rev-vdW-DF2 run on CHOH on Ru(0001) with 1.3 DMBD nm⁻² preadsorbed, 1.59 nm² cell, dmbd: 2,3-dimethylbutadiene (remark: an adsorbed state may be short-lived) finished: shortest interfacial C–Ru bond, adsorbate C to surface Ru = 2.06 angstrom, shortest interfacial O–Ru bond, adsorbate O to surface Ru = 2.22 angstrom, d(C–H) in the adsorbate = 1.10 angstrom, d(C–O) in the adsorbate = 1.49 angstrom, d(O–H) in the adsorbate = 0.98 angstrom